First-principles data

## the first intermediate in the aqueous cleavage of the Al-O bond of Al(OH)2(H2O)-OSi(OH)3 (a cluster model of a silicate of Al) by NH3, 3 further explicit waters, etchant at 1 mol/L, a path on which the metal first binds the new group; at this point: with the bond whole and a new group other than water on the metal
B3LYP-D4/C-PCM results
angle of the new bond relative to the bond to the leaving group: 91 °

## β-phase Si3N4 (0001) surface functionalized with chlorine at 6.0 atoms/nm² and NH at 6.0 groups/nm², etch step (*N)2(*NH)SiCl + HF(g) + HF(g) → (*N)(*NH)SiClF + *NH + HF(g) (HF breaking the Si-N back bond (to *N), with a second HF as the proton's relay), simulation cell of 1.50 nm²
RPBE//r2SCAN+rVV10 results
remark: not checked against measurements
combined adsorption energy E_ads of both molecules in the pre-reaction complex (negative if favourable): -0.14 eV
ΣE(isolated products) − ΣE(isolated reactants): 0.63 eV
energy of reaction for the most favourable site examined, with reactants and products at infinite separation: 0.28 eV
ΔE_rxn from isolated reactants to adsorbed products (before desorption): 0.57 eV

## Sn at the Σ17 (530)[001] symmetric tilt grain boundary in bcc Mo, 1.15 solute atoms per nm²
DFT-PBEsol results
remark: the same calculation in r2SCAN missed its lab check
lowest segregation energy E_seg,min with respect to the most stable solute site in bulk Mo (negative if bound): -0.77 eV

## Ru (ruthenium metal) [P63/mmc, #194], (0001) cleavage with W replacing Ru atoms at the fracture plane, Γ_W = 3.95 nm⁻² (1 per 4 primitive 2D cells), cell charge q = 0, cleavage between atomic planes spaced by 2.13 Å, pre-cleavage state with W in the host
DFT-r2SCAN results
QTAIM atomic charge q(W): 0.92 e
closest W-Ru contact: 2.667 Å
out-of-plane expansion at the sheet: 0.00 Å

## HfZrO4 (HZO) [Pc, #7], oxygen self-interstitial adjacent to the oxygen self-interstitial, polar orthorhombic phase, Hf and Zr in alternate (001) planes, charge +2, at a 3-fold site of O, C1 symmetry, atom: the O with the shortest nearest-neighbour distance of the defect's 3, with 1 O, 2 Hf and 2 Zr as neighbours
DFT-r2SCAN results
remark: the structure may be metastable in r2SCAN
largest principal self-force constant with all other atoms frozen: 32.4 eV/Å²
self-force constant along the middle principal axis with the rest of the lattice frozen: 13.5 eV/Å²
minimum principal value of the onsite force-constant tensor Φ_ii (all other atoms clamped): 5.26 eV/Å²

## substitutional Hf on the Zr site in amorphous ZrB2, average over sites
PBEsol on r2SCAN geometries results
remark: not checked against measurements; a learned potential made the glass
substitutional defect formation energy (bulk Hf and bulk Zr reservoirs): 0.09 eV

## Ge-doped InGaZnO4 (R3m, 4% of Ga sites, 4.9×10²⁰ cm⁻³), host crystal with unmixed Ga and Zn layers at its undoped r2SCAN lattice constants, regularly spaced neutral dopants, without spin-orbit effects
TASK on r2SCAN geometries results
remark: not checked against measurements
rigid-band Fermi level above the CBM of the pristine host at the same electron density: 0.714 eV
D(E_F) for rigid bands of the pure host at matched electron density: 1.2e+21 per eV per cm³

## corundum (aluminium oxide), gallium substitutional on aluminum adjacent to a gallium substitutional on aluminum, charge +1, spin 1/2, about C1 symmetry, nucleus: Ga with 5 O at 1.84 to 2.04 Å, part of the defect, 2.39 Å from the atom with the most spin
PBEsol on HSE06 geometries results
e²qQ/h for ⁶⁹Ga: 21.5 MHz
net unpaired spin inside the atomic Voronoi polyhedron: 0.002 electrons

## W_Cu at the θ-CuAl2(001) (Al-terminated)/bilayer-graphene coincidence interface, one solute atom per 1.08 nm², matched at 3:20 surface cells, rotated by 15°, graphene strained by 3.5% and -0.4%
RPBE+D4 results
remark: not checked against measurements; an idealized interface, with no sites tried inside the graphene; its dispersion energy is unsure; its electronic state is unsure
solute binding energy at the most stable site relative to a substitutional site in bulk CuAl2, negative if bound: -0.27 eV

## cubic aluminum arsenide, beryllium substitutional on aluminum adjacent to a vacant arsenic site, charge 0, atom: Al with 3 As at 2.46 to 2.50 Å, 2.2 Å from the defect
PBEsol ΔSCF on r2SCAN geometries results
remark: such values missed their lab check, which had only other elements; one k-point can split like atoms by about 0.3 eV
Al 2p core-level shift (CLS) referenced to the ideal bulk crystal: 0.15 eV

## the reactant complex of the gas-phase protolysis ZrCl4 + (CH3)3CNH2 → Zr((CH3)3CNH)Cl3 + HCl, singlet
r2SCAN-D4//ωB97X-D3(BJ) results
remark: not checked against measurements
relative enthalpy ΔH at 298 K (isolated reactants taken as zero): -90.1 kJ mol⁻¹

## amorphous InGaZnO4 with 6.9 OH per nm², band of the wag of SiH2 bonded to N and O (one mode per cell) at the reacting site before the step O-H* + O-SiH2(NHtBu)* → (O)2SiH2* + tBuNH2 (earlier: SiH2(NHtBu)2 binds at O-H and loses NHtBu as tBuNH2), 1.2 nm² cell
DFT-PBEsol results
remark: not checked against measurements; one small patch, and a learned potential made the glass
absolute IR intensity A per cell (E-field perpendicular to the surface): 0.5 km/mol

## gas-phase dissociative electron attachment e⁻ + SnCpCl3 → SnCpCl2⁻ + Cl
PBE0-D3(BJ)//ωB97X-D3(BJ) results
remark: not checked against measurements
minimum energy thermochemically required for the reaction at 0 K: -0.09 eV

## La2O3 (0001) (hexagonal, hydroxylated, 10.0 OH/nm²), reaction O-Zr(NEtMe)3* + H2O → O-Zr(NEtMe)2(OH)* + HNEtMe (co-reactant's ligand exchange; following O-H* + Zr(NEtMe)4 → O-Zr(NEtMe)3* + HNEtMe; the grafted Zr is bonded to one O and one OH of the surface), A = 1.20 nm² per surface cell
rev-vdW-DF2//r2SCAN+rVV10 results
remark: r2SCAN+rVV10 missed its lab check on barriers; a higher saddle may lie on the way; the barrier may be largely the molecule's release from another site; the saddle covers only a later part of the step; the saddle covers only part of the step
barrier for the back reaction of the adsorbed products: 0.75 eV

## an O vacancy near the interface of amorphous ZrO2 on amorphous SiO2, 5.6 Å into the amorphous SiO2 from interface 2, at a site bonded to 2 Si
DFT-HSE06 results
remark: one site in one model; this method missed its lab check
one third of the trace of the 29Si hyperfine tensor A, atom with the most spin, charge state +1: -1235.1 MHz

## diffusion of the interstitial C along the coincidence interface of RuAl(110) with Ti(0001), matched at 10:18 surface cells, rotated by 5.3°, Ti strained by -2.2% and -4.2%
RPBE results
remark: the same calculation in r2SCAN missed its lab check; an idealized interface; the defect probably lies lower away from the interface
segregation energy relative to the same defect in bulk RuAl (negative = favourable): -1.51 eV

## α-cristobalite SiO2(101) surface with a single-silanol density of 4.9 nm⁻², reaction O-Co(EtCp)* + H2O → O-Co(OH)* + EtCpH (co-reactant's ligand exchange; following O-H* + Co(EtCp)2 → O-Co(EtCp)* + EtCpH; the grafted Co is bonded to one O and one OH of the surface), A = 1.63 nm² per surface cell
ωB97M-V//r2SCAN+rVV10 results
remark: r2SCAN+rVV10 missed its lab check on barriers; a spin crossing wasn't calculated; its electronic state is in doubt
activation barrier relative to the adsorbed state: 0.89 eV
effective energy barrier including the desorption step (largest climb from any state to any later state): 1.25 eV

## α-AlF3(01-12) plus one AlF3 unit, reaction Al* + 3 F* + CH3CN(g) → AlF3(CH3CN)(g) at the added Al atom (originally bonded to 5 F), surface area of 1.92 nm² per cell
rev-vdW-DF2//r2SCAN+rVV10 results
remark: not checked against measurements
overall reaction energy, normalized per atom removed: 1.50 eV

## gaseous TeH(NHtBu), name: (tert-butylamido)hydridotellurium
B2GP-PLYP-D3(BJ)//ωB97X-D3(BJ) results
remark: not checked against measurements
IE_v: 8.22 eV
AEA (anion consists of loosely bound fragments): 0.42 eV
E(neutral) − E(anion) at the optimised anion geometry (weakly bound fragments): 2.33 eV

## beta-gallia, nitrogen substitutional on oxygen adjacent to the lithium interstitial, charge +1, spin 1/2, on the O site with 3 Ga at a mean 1.87 Å, about C1 symmetry, nucleus: Ga with 3 O at 1.84 to 1.87 Å and 1 N at 1.89 Å, 1.89 Å from the atom with the most spin
r2SCAN on HSE06 geometries results
remark: the isotropic part lacks core polarization; in a test radical the isotropic part was over 25% off the all-electron value
Fermi contact term for ⁶⁹Ga: -132 MHz
b(⁶⁹Ga) (axial hf term, A∥ = a + 2b): 3.16 MHz

## indium zinc oxide (amorphous, 1 In per 3 Zn), Zn atom (bonded to 4 O; to 5 O without the defect; 3.82 Å from the defect) at an O vacancy (charge 0; the missing O was bonded to 4 Zn; nearest metals Zn at 1.2 Å, Zn at 1.5 Å, Zn at 2.6 Å, Zn at 3.0 Å and Zn at 3.0 Å)
HSE06 on r2SCAN geometries results
remark: such values missed their lab check; a learned potential made the glass; it may ionize in a larger cell; includes a lasting rearrangement of the glass
nuclear quadrupole coupling constant C_Q of ⁶⁷Zn: -23.5 MHz

## unmodified platinum (111), ordered monolayer of the phosphonic acid C11H25O4P (R-PO(OH)2 → RPO3H* + ½ H2, R = 11-hydroxyundecyl), coverage 3.75 molecules nm⁻², 1 per surface cell
r2SCAN+rVV10 on rev-vdW-DF2 geometries results
remark: not checked against measurements
energy change per molecule on reaction of the gas with the uncoated surface (negative if energy is released): -2.00 eV
work function of the unfunctionalized surface: 5.84 eV

## bare W(110), C atom (bonded to 2 H, N and C; one of 3 alike) of intact adsorbed NEt3, coverage 0.88 per nm²
r2SCAN on r2SCAN+rVV10 geometries results
Bader atomic charge q(C) in the electronic ground state: 0.31 e
final-state Bader charge of C, including the core-hole charge: -0.77 e
core-hole-induced increase in the adsorbate's Bader electron count (overestimates CT): 0.41
CLS_max − CLS_min for C 1s over like atoms (initial state): 0.14 eV

## 2×2 Ga adatom structure of clean GaN(000-1), reaction SiH2Cl2(g) → SiH2Cl* + Cl* (dissociative adsorption; SiH2Cl goes to the N rest atom and Cl to the Ga adatom) at an adatom and the nearest rest atom (bare Ga and bare N), A = 1.05 nm² per surface cell
HSE06-D3(BJ)//r2SCAN+rVV10 results
remark: not checked against measurements
adsorption energy before reaction (negative if bound): -1.06 eV
overall reaction energy, from the separated reactants to the product: -3.99 eV

## Nb2N [P-31m], Ti migration by the interstitial mechanism
DFT-r2SCAN results
Bader charge of Ti in the lowest-energy configuration: 0.48 e
magnetic moment of Ti in the lowest-energy state: 0 μ_B
ground-state relaxation volume: 18.4 Å3
d_min(Ti-N) in the lowest-energy configuration: 2.22 Å
d_min(Ti-Nb) in the lowest-energy configuration: 2.30 Å

## gaseous silanol (SiH3(OH)), Si atom (bonded to 3 H and O), isolated molecule
all-electron r2SCAN ΔSCF on r2SCAN+rVV10 geometries results
Si 2p3/2 binding energy shift relative to Si bonded to 4 H in gas-phase SiH4: 0.45 eV

## the aqueous oxidation of the Si-H bond of Si(SiH3)3-H (a cluster model of silicon) by H2O2 with HF, 3 further explicit waters, etchant at 1 mol/L, its parts already together, one-step oxidation
LC-ωPBE-D3(BJ)/SMD//B3LYP-D4 results
remark: this method missed its lab check; the change with temperature is unreliable
log₁₀(k_TST/s⁻¹) per bond (80 °C, [preassociated etchant] = 1 M): -12.7

## amorphous In-Ga-Zn oxide (In:Ga:Zn = 1:2:1), O atom (bonded to 2 In and 2 Ga; 3.75 Å from the defect) at an O vacancy (charge +2; the missing O was bonded to 1 In and 3 Ga; nearest metals In at 2.0 Å, Ga at 2.3 Å, Ga at 2.3 Å, Ga at 2.6 Å and Ga at 3.4 Å)
DFT-r2SCAN results
remark: such values missed their lab check; a learned potential made the glass; includes a lasting rearrangement of the glass
electric quadrupole coupling constant C_Q of the O-17 nucleus: 2.28 MHz
η (EFG): 0.39

## Ge dangling bond back-bonded to three Ge atoms near the Al2O3/Ge(001) interface, 0.7 Å into the Ge from interface 1, the upper (001) face of Ge against Al2O3, total charge 0, reaction: Ge-H → H in one of that atom's back bonds
RPBE + transition-state theory with a kT/h prefactor results
remark: one path at one site in one model; a route with other bond changes is lower; not checked against measurements
log10 k_f (k_f in s⁻¹, ZPE-corrected) at 125 °C: 2.9
log10 k_f (k_f in s⁻¹, ZPE-corrected) at 400 °C: 7.2
log10(k_rev/s⁻¹) with zero-point energy correction at 125 °C: 6.8
log10(k_rev/s⁻¹) with zero-point energy correction at 400 °C: 9.5

## decomposition of Hf(CH2)* to Hf* + CH2* on Si-terminated HfSi(210), axes b < c < a
r2SCAN+rVV10//rev-vdW-DF2 results
remark: the same calculation in rev-vdW-DF2 missed its lab check
activation energy from the adsorbed reactant: 1.03 eV

## the aqueous cleavage of the Ge-Si bond of GeH2(SiH3)-SiH3 (a cluster model of SiGe) by F⁻, 2 further explicit waters, etchant at 1 mol/L, direct path with no adduct
LC-ωPBE-D3(BJ)/SMD//B3LYP-D4 results
remark: this method missed its lab check; ωB97M-V's barriers for Ge and SiGe are far above those from measured etch rates
activation free energy at 25 °C (largest rise from the reactants or any earlier minimum): 172.4 kJ mol⁻¹
log10 of the per-bond transition state theory rate in s⁻¹ at 25 °C in 1 M etchant: -17.4

## SiH3N(CH3)2(ads) → N(CH3)2(ads) + SiH3(ads) on Si-terminated MoSi2(112) (tetragonal phase) precovered with 19.4×10¹⁴ Mo atoms/cm², in-plane cell area 1.24 nm²
harmonic transition-state theory on optB88-vdW//rev-vdW-DF2 results
remark: the same calculation in rev-vdW-DF2 missed its lab check on clean surfaces' barriers; the surface itself rearranges; the layer rearranges into a lower form than its reference; an adsorbed state may be short-lived; it may split as it lands; the barrier may be too high, as the path starts above the reactants' lowest state; the layer rearranges into a higher form than its reference, and a lower one may exist; may be too fast, as any rise to the separated fragments isn't counted
log10 of the forward rate coefficient in s⁻¹ at 200 °C: -1.8
log10 of the forward rate coefficient in s⁻¹ at 300 °C: 0.8
log10 of the forward rate coefficient in s⁻¹ at 400 °C: 2.6